optB88-vdW//rev-vdW-DF2 gives the reaction Ru(CH2C(CH)CH2)(CO)3* → Ru(CO)3* + CH2C(CH)CH2* on Ru/Si-terminated CsCl-type RuSi(110) (remark: this method puts whole depositions too far uphill) a reaction energy (each species adsorbed separately) of 0.01 eV. optB88-vdW//r2SCAN+rVV10 gives the reaction O-H* + PH2(tBu) → O-PH(tBu)* + H2 (PH2(tBu) = (tert-butyl)phosphine) on amorphous Si₂N₂O with surface coverages of 1.7 nm⁻² for NH₂, 3.4 nm⁻² for OH and 3.4 nm⁻² for NH (simulation cell cross-section 1.18 nm²) (remark: not checked against measurements; its edge-sharing tetrahedra may be unusually reactive; one patch of a glass that a learned potential made; the slab has a lower form) a reaction energy (from the separated reactants to the separated products) of -0.53 eV.